{"formula": "rubidium beryllium arsenide RbBeAs", "sg": "#12", "xc": "r2SCAN+rVV10", "density [g/cm³]": 3.61, "energy above the convex hull of competing phases [meV atom⁻¹]": -116, "cohesion energy [eV atom⁻¹]": 3.15}
{"formula": "intermetallic Cs2AuBi", "sg": "#67", "xc": "r2SCAN+rVV10", "density [g/cm³]": 6.36, "energy above the convex hull of competing phases [meV atom⁻¹]": 27, "cohesion energy [eV atom⁻¹]": 2.47}
{"formula": "LiAlTe2", "sg": "P3m1", "xc": "r2SCAN+D3", "density [g/cm³]": 4.14}
{"formula": "intermetallic LiIrAl2", "sg": "#225", "xc": "r2SCAN meta-GGA", "density [g/cm³]": 7.78, "energy above the convex hull of competing phases [meV atom⁻¹]": -30, "cohesion energy [eV atom⁻¹]": 4.75, "electronic DOS g(E_F) [per eV per atom]": 0.37}
{"formula": "cesium chromium fluoride Cs3Cr2F12", "sg": "#8", "xc": "r2SCAN+U", "density [g/cm³]": 3.43, "energy above the convex hull of competing phases [meV atom⁻¹]": 18, "electronic DOS g(E_F) [per eV per atom]": 0.61}
{"formula": "PtSi2As2", "sg": "#9", "xc": "r2SCAN+rVV10", "density [g/cm³]": 7.32, "energy above the convex hull of competing phases [meV atom⁻¹]": 2, "cohesion energy [eV atom⁻¹]": 4.76, "electronic DOS g(E_F) [per eV per atom]": 0.01}
{"formula": "α-Zr2N2S", "xc": "r2SCAN meta-GGA", "density [g/cm³]": 5.52, "energy above the convex hull of competing phases [meV atom⁻¹]": 11, "cohesion energy [eV atom⁻¹]": 6.75}
{"formula": "Zr2Mo3Al", "sg": "P63/mmc", "xc": "r2SCAN meta-GGA", "density [g/cm³]": 7.69, "energy above the convex hull of competing phases [meV atom⁻¹]": -10, "cohesion energy [eV atom⁻¹]": 5.58, "electronic DOS g(E_F) [per eV per atom]": 0.79}
{"formula": "CaBe(OH)4", "sg": "#88", "xc": "r2SCAN+rVV10", "density [g/cm³]": 2.39, "cohesion energy [eV atom⁻¹]": 4.63}
{"formula": "cesium zirconium telluride Cs2ZrTe3", "sg": "#63", "xc": "GGA-PBE", "density [g/cm³]": 3.59, "energy above the convex hull of competing phases [meV atom⁻¹]": 87, "cohesion energy [eV atom⁻¹]": 3.47}
{"formula": "intermetallic KGa2Bi3", "sg": "#113", "xc": "r2SCAN meta-GGA", "density [g/cm³]": 7.34, "energy above the convex hull of competing phases [meV atom⁻¹]": 29, "cohesion energy [eV atom⁻¹]": 2.41, "electronic DOS g(E_F) [per eV per atom]": 0.12}
{"formula": "Ca2Bi2TeCl5", "sg": "#164", "xc": "r2SCAN+rVV10", "density [g/cm³]": 4.41, "energy above the convex hull of competing phases [meV atom⁻¹]": 37, "cohesion energy [eV atom⁻¹]": 3.72}